First-principles data

At the transition-state theory on HSE06-D3(BJ)//r2SCAN+rVV10 level, the reaction O-H* + HfCl4 → O-HfCl3* + HCl at a full inhibitor layer of (dimethylamino)trimethylsilane (bound by SiMe3(NMe2) + H* → SiC3H9* + C2H7N; 2.8 per nm²), less one molecule per cell, on amorphous SiO₂ surface bearing 4.1 OH groups per nm² (supercell area 1.45 nm², p_gas = 10 Pa) (remark: not checked against measurements; one patch of a glass that a learned potential made; the slab has a lower form; with estimated vibrations) shows a base-10 logarithm of the per-site net rate in s⁻¹ at 150 °C, assuming no competing reactions of 3.1, a base-10 logarithm of the per-site net rate in s⁻¹ at 250 °C, assuming no competing reactions of 2.5 and a base-10 logarithm of the per-site net rate in s⁻¹ at 350 °C, assuming no competing reactions of 2.0.